With DFT-r2SCAN, we obtain for rhombohedral InBiSe₂ [#160] a calculated smallest direct gap of 0.761 eV.

Calculations on monoclinic LiAgAsCl₆ [#5] with DFT-HSE06 yield a calculated band gap of 0.00 eV.

Calculations on monoclinic VNi₅ [#12] (+1.5% [001] uniaxial strain, lateral dimensions fixed) with DFT-PBEsol (remark: without LO-TO splitting) yield a highest zone-center phonon of 278 cm-1.

With AM05, we obtain for Bi2O2S [Pnnm] (at 8 GPa) a volume of 16.2 Å³/atom.

Calculations on tetragonal HfIr₂B₂ [#139] with DFT-HSE06 yield a calculated band gap of 0.00 eV.

With r2SCAN+rVV10, we obtain for ε-molybdic oxide (ε_[001] = -1.5%, uniaxial) (remark: without LO-TO splitting) a highest zone-center phonon of 1048 cm-1. Measurements on unstrained MoO3 (α, orthorhombic, Pnma) find a highest zone-centre phonon of 995 cm⁻¹ (powder, Raman-active modes only, Raman scattering).

With DFT-r2SCAN, we obtain for Ag2TlPO4 [I-42m] an electron effective mass of 0.53 m_e.

Calculations on cubic W₆AlGe [#200] with DFT-r2SCAN yield a calculated band gap of 0.00 eV.

Calculations on orthorhombic PdAuCuIn [#47] with HSEsol+SOC yield a calculated band gap of 0.00 eV.

With DFT-PBEsol, we obtain for monoclinic Li₂PbGeS₃Se [#8] (biaxial ε_∥ = +2%, (010) plane) a volume of 21.5 Å³/atom.

With RPA@r2SCAN, we obtain for Heusler TiPd₂In a formation energy of -0.65 eV/atom.

With DFT-r2SCAN, we obtain for tetragonal Ge₂C [#119] a volume of 15.1 Å³/atom.

With PBE0, we obtain for tetragonal ordered Mg₀.₂₅Cd₀.₂₅Hg₀.₅Se [#121] (ε_[100] = +1.6%, uniaxial) a calculated band gap of 1.67 eV.

With DFT-r2SCAN, we obtain for HgMg2ZnSeTe3 [Amm2] a lattice constant a of 4.441 Å, a lattice constant b of 8.960 Å, a lattice constant c of 12.48 Å, a density of 5.194 g/cm³ and a mean distance to the nearest neighbour of 2.669 Å.

Calculations on triclinic VZr₂Se₃S₃ [#1] with HSE12s (remark: doubtful: it includes the strain energy of another functional's geometry) yield an energy of mixing from VZr2S6 and VZr2Se6 in the P-31m structure of -11.15 meV/atom.

With MACE-MPA-0 (machine-learned potential), we obtain for trigonal TaMoSi₄C₆ [#156] a volume of 11.6 Å³/atom.